Crystal, Symmetry, Theory, Result
MoIr, "P-6m2, No. 187", DFT (LDA), a 2.744 angstrom; unit-cell edge length c 4.419 angstrom; mass per unit volume 16.61 g/cm^3; mean NN distance 2.719 angstrom; min. internuclear distance 2.719 angstrom
Hg5SSe2Te2, "R3m, No. 160", DFT (PBE), calculated E_gap 0.00 eV